First-principles data

| Formula | Symmetry | Method | Remark | top zone-centre optical mode [cm-1] |
|---|---|---|---|---|
| Au<sub>2</sub>LiZn<sub>4</sub> | No. 166 | PBEsol | without LO-TO splitting | 373 |